{"formula": "B3AsSe2", "sg": "P-3m1", "xc": "r2SCAN+rVV10", "enthalpy of formation [eV atom⁻¹]": -0.1}
{"formula": "ScTi3C4", "sg": "Cmmm", "xc": "r2SCAN", "enthalpy of formation [eV atom⁻¹]": -0.8}